First-principles data

| compound | system | method | remark | result |
|---|---|---|---|---|
| theta-CuAl2 | - | LDA | - | density of states N(E) averaged over approximately EF ± 0.4 eV 0.337 states/eV per atom |
| Ge2SeTe | Br on the Se site (BrSe) in a sheet, in-plane strain εxx = εyy = +0.75%, 25% Br | PBEsol | doubtful | WF 3.48 eV |